Simulation summary

Q: What does r2SCAN meta-GGA give for ScZr₂In₃ (Cmmm, orthorhombic)?
A: The electron occupation of the 3d subshell per scandium atom is 1.9, the occupied Sc 3d band center relative to the Fermi level is -1.54 eV, the electron occupation of the 4d subshell per zirconium atom is 3.1, the occupied Zr 4d band center relative to the Fermi level is -1.62 eV, the electron occupation of the 5s subshell per indium atom is 1.1 and the occupied In 5s band center relative to the Fermi level is -6.11 eV.

Q: What does r2SCAN meta-GGA give for CrRh₅Ir₂ (I4/mmm, tetragonal)?
A: The electron occupation of the 3d subshell per chromium atom is 4.9, the occupied Cr 3d band center relative to the Fermi level is -2.22 eV, the electron occupation of the 4d subshell per rhodium atom is 8.2, the occupied Rh 4d band center relative to the Fermi level is -3.18 eV, the electron occupation of the 5d subshell per iridium atom is 7.8 and the occupied Ir 5d band center relative to the Fermi level is -3.72 eV.

Q: What does r2SCAN meta-GGA give for cubic Laves phase Au₂Pb?
A: The electron occupation of the 5d subshell per gold atom is 9.7, the occupied Au 5d band center relative to the Fermi level is -4.11 eV, the electron occupation of the 6s subshell per lead atom is 1.9, the occupied Pb 6s band center relative to the Fermi level is -7.90 eV, the electron occupation of the 6p subshell per lead atom is 2.3 and the occupied Pb 6p band center relative to the Fermi level is -3.06 eV.

Q: What does r2SCAN meta-GGA give for Ta₃Sn (P4/mmm, tetragonal)?
A: The electron occupation of the 5d subshell per tantalum atom is 4.1, the occupied Ta 5d band center relative to the Fermi level is -2.18 eV, the electron occupation of the 5s subshell per tin atom is 1.2, the occupied Sn 5s band center relative to the Fermi level is -8.98 eV, the electron occupation of the 5p subshell per tin atom is 2.9 and the occupied Sn 5p band center relative to the Fermi level is -3.93 eV.

Q: What does r2SCAN meta-GGA give for KPdF₆ (R-3m, rhombohedral)?
A: The electron occupation of the 3p subshell per potassium atom is 6.0, the occupied K 3p band center relative to the Fermi level is -9.49 eV, the electron occupation of the 4d subshell per palladium atom is 7.3, the occupied Pd 4d band center relative to the Fermi level is -4.32 eV, the electron occupation of the 2p subshell per fluorine atom is 5.5 and the occupied F 2p band center relative to the Fermi level is -2.30 eV.

Q: What does r²SCAN+U+rVV10 give for NaScCrCl₆ (C2/c, monoclinic)?
A: The electron occupation of the 3d subshell per scandium atom is 1.5, the electron occupation of the 3d subshell per chromium atom is 4.6, the chromium 3d band centre (filled states only, valence band top at zero) is -2.05 eV, the electron occupation of the 3p subshell per chlorine atom is 5.5 and the chlorine 3p band centre (filled states only, valence band top at zero) is -3.87 eV.

Q: What does r2SCAN meta-GGA give for LaAu₈Zn₄ (I4/mmm, tetragonal)?
A: The electron occupation of the 3d subshell per zinc atom is 10 and the occupied Zn 3d band center relative to the Fermi level is -7.85 eV.

Task: estimate the r2SCAN meta-GGA result for KF (Fm-3m, cubic).
Answer: electron occupation of the 3p subshell per potassium atom 6.0, potassium 3p band centre (filled states only, valence band top at zero) -9.65 eV, electron occupation of the 2p subshell per fluorine atom 5.8 and fluorine 2p band centre (filled states only, valence band top at zero) -0.27 eV

Task: estimate the r²SCAN+rVV10 result for FrScPo2 (P63/mmc).
Answer: electron occupation of the 3d subshell per scandium atom 1.6, scandium 3d band centre (filled states only, valence band top at zero) -1.90 eV, electron occupation of the 6p subshell per polonium atom 4.8 and polonium 6p band centre (filled states only, valence band top at zero) -2.01 eV

Q: What does r²SCAN+rVV10 give for BiSb2 (P-3m1)?
A: The electron occupation of the 5p subshell per antimony atom is 3.2 and the occupied Sb 5p band center relative to the Fermi level is -3.19 eV.

Task: estimate the r²SCAN+rVV10 result for Cs₂Tl₁₂O₇ (P-3, trigonal).
Answer: electron occupation of the 2p subshell per oxygen atom 4.9 and oxygen 2p band centre (filled states only, valence band top at zero) -2.12 eV

Task: estimate the r2SCAN meta-GGA result for BaGd₂O₄ (Fd-3m, cubic).
Answer: electron occupation of the 2p subshell per oxygen atom 5.0 and oxygen 2p band centre (filled states only, valence band top at zero) -1.59 eV

Task: estimate the r²SCAN+rVV10 result for Mg₆SnBi₂ (Immm, orthorhombic).
Answer: electron occupation of the 5s subshell per tin atom 1.7, occupied Sn 5s band center relative to the Fermi level -8.44 eV, electron occupation of the 5p subshell per tin atom 4.5, occupied Sn 5p band center relative to the Fermi level -3.08 eV, electron occupation of the 6s subshell per bismuth atom 1.9 and occupied Bi 6s band center relative to the Fermi level -12.05 eV

Task: estimate the r²SCAN+rVV10 result for Hg₂GePo₄ (I-4, tetragonal).
Answer: electron occupation of the 6p subshell per polonium atom 4.4 and occupied Po 6p band center relative to the Fermi level -2.55 eV

Q: What does r2SCAN meta-GGA give for Ba₂Mg₆Au₃ (P-62m, hexagonal)?
A: The electron occupation of the 5p subshell per barium atom is 6.0, the occupied Ba 5p band center relative to the Fermi level is -13.97 eV, the electron occupation of the 5d subshell per gold atom is 9.8 and the occupied Au 5d band center relative to the Fermi level is -4.86 eV.

Q: What does r²SCAN+rVV10 give for CmHBr₂ (P6₃/mmc, hexagonal)?
A: The number of electrons in occupied 6d states per curium atom is 1.9, the number of electrons in occupied 5f states per curium atom is 7.1, the mean energy of filled Cm 5f states referenced to the top of the valence band is -1.96 eV, the electron occupation of the 1s subshell per hydrogen atom is 1.1, the hydrogen 1s band centre (filled states only, valence band top at zero) is -2.31 eV and the electron occupation of the 4p subshell per bromine atom is 5.2.